When a surface W atom (bonded to 10 W, and to 2 C of the adsorbate; level with the adsorbate-free surface's top heavy atom; one of 2 alike) beside intact adsorbed RuCp2 on bare W(110) (coverage 0.88 per nm²) is calculated with r2SCAN+rVV10 (remark: partly dissociated, with a bond stretched by over 18%), the shortest W–W bond is 2.69 angstrom, the longest W-W bond distance is 3.19 angstrom, the min. W-C bond length (C in adsorbate) is 2.24 angstrom and the W-C bond length to adsorbate (max) is 2.36 angstrom.